DFT results

We ran LAK on r2SCAN geometries on an O atom (bonded to 3 In and 1 Zn at 1.95 to 2.46 Å) in amorphous InGaZnO4 of low density (5.53 g/cm³) (defect-free, quenched sample 1) (remark: such values missed their lab check; a learned potential made the glass) and found that its ¹⁷O quadrupolar coupling constant C_Q is 2.25 MHz.